Simulation summary

With r2SCAN meta-GGA, we obtain for rhombohedral Fe3Rh4Zn (R-3m) an average Bader volume per Fe atom of 10.2 Å³, an average Bader volume per Rh atom of 16.4 Å³ and an average Bader volume per Zn atom of 10.7 Å³.

With r2SCAN+U, we obtain for BiFeO(AsO4) (P-1) an average Bader volume per Bi atom of 19.7 Å³, an average Bader volume per Fe atom of 9.9 Å³, an average Bader volume per As atom of 7.8 Å³ and an average Bader volume per O atom of 14.2 Å³.

With r2SCAN meta-GGA, we obtain for monoclinic Ba2OsN4 (P2_1/m) an average Bader volume per Ba atom of 25.8 Å³, an average Bader volume per Os atom of 13.1 Å³ and an average Bader volume per N atom of 18.7 Å³.

Calculations on Sr2Pt4Ga3As (P-4m2) with r2SCAN meta-GGA yield an average Bader volume per Sr atom of 17.8 Å³, an average Bader volume per Pt atom of 25.0 Å³, an average Bader volume per Ga atom of 14.6 Å³ and an average Bader volume per As atom of 18.8 Å³.

Calculations on orthorhombic Ca3RhSn (Fmmm) with r2SCAN meta-GGA yield an average Bader volume per Ca atom of 15.7 Å³, an average Bader volume per Rh atom of 37.9 Å³ and an average Bader volume per Sn atom of 47.3 Å³.

With r2SCAN+rVV10, we obtain for monoclinic Zn(NO3)2·2H2O (P2_1/c) an average Bader volume per Zn atom of 8.8 Å³, an average Bader volume per N atom of 5.5 Å³, an average Bader volume per H atom of 1.8 Å³ and an average Bader volume per O atom of 13.9 Å³.

With r2SCAN meta-GGA, we obtain for hexagonal Y3CoGa3Si2 (P-62m) an average Bader volume per Y atom of 15.3 Å³, an average Bader volume per Co atom of 16.6 Å³, an average Bader volume per Ga atom of 18.3 Å³ and an average Bader volume per Si atom of 24.9 Å³.

With r2SCAN meta-GGA, we obtain for monoclinic Tl2Mn3S6 (C2/m) an average Bader volume per Tl atom of 29.0 Å³, an average Bader volume per Mn atom of 9.8 Å³ and an average Bader volume per S atom of 24.8 Å³.

With r2SCAN+rVV10, we obtain for orthorhombic CoNbTe2 (Cmce) an average Bader volume per Co atom of 12.4 Å³, an average Bader volume per Nb atom of 14.7 Å³ and an average Bader volume per Te atom of 31.9 Å³.

Calculations on orthorhombic Pb3IrO7 (Cmcm) with r2SCAN meta-GGA yield an average Bader volume per Pb atom of 16.6 Å³, an average Bader volume per Ir atom of 11.9 Å³ and an average Bader volume per O atom of 12.5 Å³.

With r2SCAN+rVV10, we obtain for rhombohedral GaS (R3m) an average Bader volume per Ga atom of 15.5 Å³ and an average Bader volume per S atom of 27.5 Å³.

Calculations on tetragonal CaCdUF8 (I-4m2) with r2SCAN+U yield an average Bader volume per Ca atom of 11.5 Å³, an average Bader volume per Cd atom of 13.9 Å³, an average Bader volume per U atom of 16.1 Å³ and an average Bader volume per F atom of 14.8 Å³.

With r2SCAN meta-GGA, we obtain for orthorhombic CoUS3 (Pnma) an average Bader volume per Co atom of 10.3 Å³, an average Bader volume per U atom of 18.0 Å³ and an average Bader volume per S atom of 20.6 Å³.

With r2SCAN meta-GGA, we obtain for hexagonal Hf6Si2P (P-62m) an average Bader volume per Hf atom of 16.4 Å³, an average Bader volume per Si atom of 23.4 Å³ and an average Bader volume per P atom of 20.7 Å³.

Calculations on orthorhombic BaCa4Pd2 (Ima2) with r2SCAN meta-GGA yield an average Bader volume per Ba atom of 39.4 Å³, an average Bader volume per Ca atom of 25.0 Å³ and an average Bader volume per Pd atom of 50.9 Å³.

Calculations on Rh3SnH (Pm-3m) with r2SCAN meta-GGA yield an average Bader volume per Rh atom of 15.1 Å³, an average Bader volume per Sn atom of 14.5 Å³ and an average Bader volume per H atom of 2.6 Å³.

With r2SCAN+rVV10, we obtain for orthorhombic Rb4RaCl6 (Cmcm) an average Bader volume per Rb atom of 28.5 Å³, an average Bader volume per Ra atom of 31.8 Å³ and an average Bader volume per Cl atom of 38.1 Å³.

Calculations on ScNi2In2 (P4/nmm) with r2SCAN meta-GGA yield an average Bader volume per Sc atom of 13.0 Å³, an average Bader volume per Ni atom of 17.5 Å³ and an average Bader volume per In atom of 21.2 Å³.

Calculations on trigonal SrCaZn2In2 (P-3m1) with r2SCAN meta-GGA yield an average Bader volume per Sr atom of 21.9 Å³, an average Bader volume per Ca atom of 14.1 Å³, an average Bader volume per Zn atom of 25.0 Å³ and an average Bader volume per In atom of 33.6 Å³.

With r2SCAN meta-GGA, we obtain for orthorhombic La2ScSbO7 (Imma) an average Bader volume per La atom of 18.1 Å³, an average Bader volume per Sc atom of 8.6 Å³, an average Bader volume per Sb atom of 9.2 Å³ and an average Bader volume per O atom of 14.1 Å³.

Calculations on K3NaVCl6 (R-3c) with r2SCAN+U+rVV10 yield an average Bader volume per K atom of 20.4 Å³, an average Bader volume per Na atom of 9.5 Å³, an average Bader volume per V atom of 11.3 Å³ and an average Bader volume per Cl atom of 32.3 Å³.

With r2SCAN meta-GGA, we obtain for monoclinic La3AlSn3 (C2/m) an average Bader volume per La atom of 26.1 Å³, an average Bader volume per Al atom of 19.2 Å³ and an average Bader volume per Sn atom of 36.6 Å³.

With r2SCAN+rVV10, we obtain for orthorhombic Rb2AgH3 (Fmmm) an average Bader volume per Rb atom of 30.5 Å³, an average Bader volume per Ag atom of 29.1 Å³ and an average Bader volume per H atom of 15.5 Å³.

With r2SCAN+rVV10, we obtain for rhombohedral Cs3Rb4NaCl8 (R-3m) an average Bader volume per Cs atom of 38.3 Å³, an average Bader volume per Rb atom of 29.1 Å³, an average Bader volume per Na atom of 11.9 Å³ and an average Bader volume per Cl atom of 40.2 Å³.